Compound  Space group  Case  Theory  Result
NpCaBa2O6  P21/c  -  r2SCAN  calculated band gap 2.26 eV
RbPTeSe3  C2/m  -  r²SCAN+rVV10  ε2^inter(3 eV) 8.8; ε2^inter(5 eV) 4.1
Ir2NbTa  P4/mmm  193Ir Mössbauer effect  r2SCAN  δIS (Ir, rel. to Ir metal) 1.01 mm/s
ThAsO4Cl  C2/m  -  HSE06  calculated band gap 5.67 eV
CoPt3O6  Cmmm  -  r²SCAN+U  dNN(Pt–O) 1.97 angstrom; dNN(Co–O) 2.17 angstrom
Au6BaSi2  P4/mmm  -  r2SCAN  calculated band gap 0.00 eV
C8H16CuIN4S2  C2/c  -  r²SCAN+rVV10  me* at 2° from c 1.4 m0; conduction-band effective mass along b 3.7 m0; conduction-band effective mass 2° off the bc-plane normal 30 m0
Sn8In2Ba  C2/m  -  r2SCAN  real part of the dielectric function at 633 nm -17; imaginary dielectric function ε2(633 nm) 29